Computed values

Sr3Cu2Cd2Sb4 (P-3m1) by r²SCAN+rVV10 → average Sr Bader charge 1.42 e, average Cu Bader charge -0.23 e, average Cd Bader charge 0.34 e, average Sb Bader charge -1.12 e
CsSnVBr6 (P312, #149) by r²SCAN+U+rVV10 shifted to the HSE06 gap → static refractive index n(0) 2.16, ε∞ 4.65, refractive index at 589 nm 1.82, static electronic birefringence 0.383, birefringence (λ = 589 nm) 0.208, direct absorption onset at α = 1 μm⁻¹ 1.19 eV
C7H11N3O2S (P-1, #2) by r²SCAN+rVV10 → ΔEf -0.25 eV atom⁻¹
Sr4InSi (C2/c, #15) by DFT (r2SCAN) → bare plasma frequency ωpl 2.05 eV, √⟨v_F²⟩ 4.31 ×10⁵ m/s, ρ·λ 65.2 ×10⁻¹⁶ Ω m², minimum plasma frequency 0.88 eV, maximum Drude plasma frequency 3.28 eV, ρλ along the most favorable axis 31.8 ×10⁻¹⁶ Ω m²
Rb3GdBr6 (C2, #5) by r²SCAN+rVV10 → mean atoms-in-molecules (AIM) basin volume for Rb 29.2 Å3, mean atoms-in-molecules (AIM) basin volume for Gd 17.1 Å3, mean atoms-in-molecules (AIM) basin volume for Br 43.9 Å3
MgIrF6 (R-3) by DFT (r2SCAN) → magnetization M 0.12 Bohr magnetons per atom
V4Ru5In (P4/mmm, #123) by DFT (r2SCAN) → bare plasma frequency ωpl 3.24 eV, √⟨v_F²⟩ 2.57 ×10⁵ m/s, ρ·λ 14.0 ×10⁻¹⁶ Ω m², minimum plasma frequency 1.41 eV, maximum Drude plasma frequency 3.84 eV, ρλ along the most favorable axis 10.2 ×10⁻¹⁶ Ω m²
CdSnAsP (Cc, #9) by r²SCAN+rVV10 → VB1–VB2 splitting 0.06 eV
Eu3SiO6 (Cmc21) by DFT (r2SCAN) → volume magnetization μ0M 1.55 T, spin polarization at EF 100 %
PdSn (P63/mmc, #194) by DFT (r2SCAN) → shortest Pd–Sn bond length 2.74 Å
TiRuPt (Cm, #8) by DFT (r2SCAN) → 400–700 nm absorption cross section per volume of a sphere in water in the small-particle limit 7.4 μm²/μm³, 700–1350 nm absorption cross section per volume of a sphere in water in the small-particle limit 3.1 μm²/μm³
Y8PdZn2 (C2/m, #12) by DFT (r2SCAN) → Y 4d electron count per atom (filled states) 2.2, barycentre of the filled part of the Y 4d band referenced to the Fermi energy -1.33 eV, Pd 4d electron count per atom (filled states) 9.2, barycentre of the filled part of the Pd 4d band referenced to the Fermi energy -3.53 eV, Zn 3d electron count per atom (filled states) 9.9, barycentre of the filled part of the Zn 3d band referenced to the Fermi energy -7.26 eV
silinaite (NaLiSi2O5·2H2O) by DFT (r2SCAN) → C11 120 GPa, C12 40.2 GPa, C13 26.7 GPa, C22 88.1 GPa, C23 21.0 GPa, C33 104 GPa
HfCo3Si2 (P6/mmm, #191) by DFT (r2SCAN) → average interband ε₂ between 800 and 2500 nm 26
FeP4 (C2/c) by DFT (r2SCAN) → DOS effective mass md* of the conduction band 2.1 m0, NC (300 K) 7.8e+19 per cm³, gap to the next-higher conduction band 0.02 eV, hole effective mass mp* 0.55 m0, valence-band density-of-states effective mass 2.0 m0, effective density of states in the valence band at 300 K 7e+19 per cm³
Ca2PtGe2 (P4/mbm, #127) by DFT (r2SCAN) → reflectance dip wavelength 620 nm, minimum reflectance of the dip 41 %
HgVS2 (Pmc21) by DFT (r2SCAN) → shortest V–S bond length 2.35 Å, NN Hg–Hg separation 2.79 Å
Sc7C2Cl10 (C2/m) by DFT (r2SCAN) → C44 26.4 GPa, C55 27.7 GPa, C66 22.3 GPa, C15 2.7 GPa, C25 -1.9 GPa, C35 -2.0 GPa
Mn3Fe2Cr(PO4)6 (P1, #1) by r²SCAN+U shifted to the HSE06 gap → static refractive index n(0) 1.92, ε∞ 3.68, refractive index at 589 nm 2.09, static electronic birefringence 0.080, birefringence (λ = 589 nm) 0.146, direct absorption onset at α = 1 μm⁻¹ 2.14 eV
Rb2K2V2O7 (C2/m, #12) by DFT (r2SCAN) → energy above the convex hull 0.0 meV/atom, E_coh 4.97 eV atom⁻¹, ρ_calc 3.27 g cm⁻³
AcGeBO5 (P3121) by DFT (r2SCAN) → Ge 4p electron count per atom (filled states) 1.0, occupied Ge 4p band centre relative to the VBM -4.08 eV, B 2p electron count per atom (filled states) 1.0, occupied B 2p band centre relative to the VBM -5.69 eV, O 2p electron count per atom (filled states) 4.9, occupied O 2p band centre relative to the VBM -2.62 eV
TlSnPS4 (Pna21, #33) by r²SCAN+rVV10 → DOS effective mass md* of the conduction band 0.77 m0, NC (300 K) 1.7e+19 per cm³, gap to the next-higher conduction band 0.00 eV, hole effective mass mp* 1.5 m0, valence-band density-of-states effective mass 1.6 m0, effective density of states in the valence band at 300 K 5.1e+19 per cm³
Ca2PdBi2 (C2/m, #12) by r²SCAN+rVV10 → bare conduction-electron plasma energy Ep 3.08 eV, minimum unscreened ħω_p over polarizations 2.01 eV, lowest plasmon energy 11.05 eV, absorptance averaged over the solar spectrum in the opaque limit 52 %, light transmittance τv of a 10 nm layer 44 %, width of the energy range where the principal components of Re ε differ in sign 0.00 eV
CeOS (P4/nmm, #129) by DFT (r2SCAN) → mean atoms-in-molecules (AIM) basin volume for Ce 16.0 Å3, mean atoms-in-molecules (AIM) basin volume for O 10.9 Å3, mean atoms-in-molecules (AIM) basin volume for S 23.2 Å3
Sr2CuRh3O8 (Cm) by r²SCAN+U → average Sr Bader charge 1.61 e, average Cu Bader charge 1.07 e, average Rh Bader charge 1.42 e, average O Bader charge -1.07 e
KTl2TmF6 (P21/c, #14) by DFT (r2SCAN) → electron band mass 0.61 m0
K2LiZnBr5 (Cmc21, #36) by r²SCAN + spin-orbit coupling → valence-band spin splitting 0.00 meV, conduction-band spin splitting 0.00 meV, spin-splitting coefficient α for conduction electrons 0.09 eV Å
PdAu2 (C2/m, #12) by DFT (r2SCAN) → average Pd Bader charge 0.08 e, average Au Bader charge -0.04 e
Rh3Pt4Cu2 (C2/m) by DFT (r2SCAN) → 400–700 nm absorption cross section per volume of a sphere in water in the small-particle limit 9.6 μm²/μm³, 700–1350 nm absorption cross section per volume of a sphere in water in the small-particle limit 1.9 μm²/μm³
Cd5MnBr12 (C2/m, #12) by r²SCAN+U+rVV10 shifted to the HSE06 gap → direct absorption onset at α = 1 μm⁻¹ 4.36 eV, calculated onset–gap separation (E_onset − E_gap) 0.52 eV, direct absorption onset at α = 10 μm⁻¹ 4.97 eV, coefficient of direct absorption for 589 nm light 0.00 per μm, η_max of an ideal 0.5 μm thick solar cell (direct transitions only) 0.0 %
Sc2Ru3In (Cmmm, #65) by DFT (r2SCAN) → ΔEf -0.41 eV atom⁻¹
HfRh4Ga3 (P4/mmm, #123) by DFT (r2SCAN) → orbital-resolved DOS at EF for Hf 5d (eV⁻¹ per Hf atom) 0.28, orbital-resolved DOS at EF for Rh 4d (eV⁻¹ per Rh atom) 0.36, orbital-resolved DOS at EF for Ga 4s (eV⁻¹ per Ga atom) 0.050, orbital-resolved DOS at EF for Ga 4p (eV⁻¹ per Ga atom) 0.21